First-principles data

Q: What does DFT (r2SCAN) give for the (001) surface of Rh2O3 (Pbcn) (ending in half a plane of O over O and Rh)?
A: The isotropic surface stress f (tensile positive) is 2.5 N/m.